Simulation summary

crystal & symmetry & case & theory & remark & result \\
\hline
Zr$_{5}$Cr & P4/mmm, #123 & - & r²SCAN+rVV10 & - & net moment 0.4 μB/atom \\
HfNi4Pt & F-43m & - & HSE06 hybrid DFT & - & calculated band gap 0.0 eV \\
ordered Hg$_{0.75}$Zn$_{0.25}$Te & R3m, #160 & - & HSE06 hybrid DFT & - & calculated band gap 0.3 eV \\
Nb$_{2}$TaC$_{3}$ & Immm, #71 & - & SOGGA & - & volume 11 Å³/atom \\
GaAlTeS & P3m1, #156 & - & DD-r²SCANH & - & calculated band gap 1.9 eV \\
V4CN & P-3m1 & - & r2SCAN meta-GGA & - & resistivity times mean free path, ρλ (along c) 9.825 10⁻¹⁶ Ω m² \\
wurtzite CdS & P63mc & +2.25% shear strain between [0001] and [1-100] & Stillinger-Weber (force field) & - & lowest optical phonon at the zone centre (negative if imaginary) 96.28 cm⁻¹ \\
Ca2Pb3Bi2O2 & P-4m2 & - & r2SCAN meta-GGA & - & density of states within about 0.2 eV of the Fermi level 0.042 states/eV per atom \\
LaAg2GaS4 & I-4 & - & MACE-MPA-0 (machine-learned potential) & - & volume 26 Å³/atom \\
Pt$_{3}$IrSi$_{2}$ & Cm, #8 & - & DFT (PBEsol) & doubtful: it relaxed to a cell whose proportions differ from the given one's by over 8%; without LO-TO splitting & top optical phonon 394 cm-1 \\
Ti$_{4}$PtAg & P4/mmm, #123 & - & EAM (force field) & doubtful: it relaxed to a cell whose proportions differ from the given one's by over 8% & lowest optical phonon at the zone centre (negative if imaginary) 55.32 cm⁻¹ \\
MgTiZn$_{2}$ & Fm$\bar{3}$m, #225 & - & BEEF-vdW & - & density of states within about 0.2 eV of the Fermi level 0.580 states/eV per atom; mean Fermi velocity 3.155 10⁵ m/s; Drude plasma energy (mean over directions) 3.390 eV; resistivity times mean free path, ρλ (mean over directions) 18.25 10⁻¹⁶ Ω m² \\